Calculated properties

crystal, symmetry, system, theory, calculated largest energy gap near the Fermi level [eV], calculated energy separation between the highest filled and lowest empty states [eV]
MgCdZn2S4, P3m1, "Ag substituting for Cd, 1 in 4", AM05, 1.675, 0.000